Computed values

With HSE06 ΔSCF on r2SCAN+rVV10 geometries, we obtain for a surface Zr atom (bonded to 6 O and H; 0.9 Å below the adsorbate-free surface's top heavy atom) beside reacted B2H6 (rearranged) on clean monoclinic ZrO₂(1̄11) slab (coverage 0.75 per nm²) (remark: its lab check passed, but had no case like this; its calibration, in a metal, may not carry over; other products may be lower; less sure for a transition metal in a compound) a Zr 3d5/2 binding energy (referenced to the vacuum level of the adsorbate-free surface, calibrated to one measured line) of 186.80 eV.
Calculations on a Zr atom (bonded to 4 Cl, and to 2 O of the surface) of intact adsorbed ZrCl4 on OH-terminated α-quartz SiO₂(0001) with 9.7 OH nm⁻² as geminal silanols (coverage 0.70 per nm²) with HSE06 ΔSCF on r2SCAN+rVV10 geometries (remark: its lab check passed, but had no case like this; its calibration, in a metal, may not carry over; less sure for a transition metal in a compound) yield a Zr 3d5/2 binding energy (referenced to the vacuum level of the adsorbate-free surface, calibrated to one measured line) of 188.10 eV.